O_i in a melt-quenched a-InGaZnO4 model, dT/dt = -3 K/ps during the quench, site-averaged by DD-PBE0 (remark: a learned potential made the glass; not checked against measurements; it may sooner change its charge at some sites; a lower hop is often missed) => lowest single-hop barrier (charge -2, the spare oxide ion moves on) 0.76 eV
interstitial N2 in an amorphous In–Ga–Zn oxide with atomic ratio In:Ga:Zn = 5:1:3, mean over sites beside voids by DD-PBE0 (remark: a learned potential made the glass; not checked against measurements; a lower hop is often missed; one hop doesn't show how mobile it is) => lowest activation barrier ΔE‡ for single-step N2 migration (charge 0) 1.40 eV
F interstitial in amorphous In-Ga-O (In:Ga = 3:1), mean over 3 sites with 2 In + 1 Ga around the defect's anion by HSE06 (remark: a learned potential made the glass; not checked against measurements; a lower hop is often missed; one hop doesn't show how mobile it is) => lowest barrier to a single site-to-site hop of F, q = -1 0.72 eV